DFT results

| Formula | System | Theory | Remark | Isotropic part of the ¹⁷O hyperfine tensor [MHz] | ¹⁷O anisotropic HFCC A<sub>aniso</sub> (A∥ = A<sub>iso</sub> + 2A_aniso) [MHz] |
|---|---|---|---|---|---|
| baddeleyite-type HfO<sub>2</sub> | substitutional S on the O site neighboring substitutional Ca on the Hf site, charge +1, spin 1/2, on the O site with 3 Hf at a mean 2.08 Å, about C1 symmetry, nucleus: O with 1 S at 1.64 Å, 2 Hf at 2.19 to 2.26 Å and 1 Ca at 2.38 Å, 1.64 Å from the atom with the most spin | r²SCAN on HSE06 geometries | this charge is never the stable one; in a test radical the isotropic part was over 25% off the all-electron value | -29.9 | -25.8 |